Computed values

We ran r²SCAN+rVV10 on an isolated Ta adatom on Cu(110) under 1.5% biaxial compressive strain (remark: the adatom is metastable, as it's lower once it enters or rearranges the surface; the adatom is partly embedded, or the surface buckles under it) and found that its nearest Cu neighbor distance at the minimum-energy binding site is 2.47 angstrom, its had at the global-minimum site (zero at the clean surface's outermost atom) is 0.80 angstrom, its Bader charge at the lowest-energy site is 0.91 e and its magnitude of the Hirshfeld atomic spin population N↑ − N↓ of the adatom at the minimum-energy site is 0.47 μ_B.